{"compound": "AlB5N3P3", "space_group": "Cm", "system": "biaxially strained by -1.6% in the (001) plane", "method": "PBE+D3(BJ)", "distance from B to its farthest first-shell neighbor [Å]": 1.878, "strain component in the direction normal to (001) [%]": 0.806}